HLE17 predicts that a (110)-oriented surface of ordered SnSe<sub>0.25</sub>Te<sub>0.75</sub> (space group P2/c) (film thickness 11.1 Å) has an ionization potential of 5.3 eV.
HSE06 gives a 2D sheet of CdMn<sub>2</sub>Br<sub>6</sub> (space group P-31m) (1 ML) an ionization potential of 7.4 eV.
r2SCAN+rVV10 gives a (101)-oriented surface of FeIn<sub>2</sub>Se<sub>4</sub> (iron indium selenide) (space group I-42m) (film thickness 5.1 Å) an ionization potential of 5.2 eV.
vdW-DF-cx predicts that a 2D sheet of SnAu<sub>2</sub>F<sub>8</sub> (space group P-1) (2 layers thick) has an ionization potential of 8.9 eV.
r2SCAN+D3(BJ) gives a (100)-oriented surface of MgZn<sub>2</sub>S<sub>2</sub>Se (space group Imm2) (film thickness 9.7 Å) an ionization potential of 6.1 eV.
HSEsol gives the (010) surface of Ge2Si5C (space group Cm) (9.2 Å film) an ionization potential of 5.0 eV.
HISS gives a (110)-oriented surface of RbScO<sub>2</sub> (space group I-42d) (film thickness 6.3 Å) an ionization potential of 5.7 eV.
HISS gives a (11-20)-oriented surface of NaCuBrI (space group P3m1) (film thickness 10.8 Å) an ionization potential of 6.0 eV.
r²SCAN gives a (100)-oriented surface of CdHg<sub>2</sub>S<sub>3</sub> (space group Imm2) (film thickness 12.4 Å) an ionization potential of 5.9 eV.
N12-SX gives a (110)-oriented surface of Cs<sub>2</sub>NaScH<sub>6</sub> (space group Fm-3m) (film thickness 9.4 Å) an ionization potential of 5.5 eV.
HSE06 gives a (111)-oriented surface of Ra<sub>2</sub>Sn (space group Fm-3m) (film thickness 9.8 Å) an ionization potential of 2.2 eV.
LDA predicts that a (100)-cut slab of CsAgBr<sub>2</sub> (approx. thickness 10 Å, Au instead of the outermost Ag) has an ionization potential of 5.8 eV.
TASK gives a 2D sheet of Na<sub>2</sub>PdCl<sub>6</sub> (sodium hexachloropalladate) (space group R-3) (4 layers thick) an ionization potential of 8.2 eV.
HSE06 gives a (101)-oriented surface of La<sub>2</sub>Ni<sub>2</sub>O<sub>5</sub> (space group P4<sub>2</sub>/m) (film thickness 8.3 Å) an ionization potential of 5.3 eV.
r2SCAN+D3(BJ)-ATM+SOC predicts that a 2D sheet of InS (indium monosulfide) (space group R-3m) (2 layers thick) has an ionization potential of 6.3 eV.
HISS gives a (100)-oriented surface of MgCd<sub>2</sub>S<sub>2</sub>Se (space group Imm2) (film thickness 4.1 Å) an ionization potential of 7.0 eV.